Compound, Symmetry, Method, Result
C14H6Br2O2, P-1, r²SCAN+rVV10, mean Bader basin volume (C) 9.7 Å³; mean Bader basin volume (H) 5.6 Å³; mean Bader basin volume (O) 17.3 Å³; mean Bader basin volume (Br) 34.4 Å³
RbCoCrTe3, P21/m, r²SCAN+rVV10, mean Bader basin volume (Rb) 28.8 Å³; mean Bader basin volume (Co) 14.2 Å³; mean Bader basin volume (Cr) 12.1 Å³; mean Bader basin volume (Te) 39.6 Å³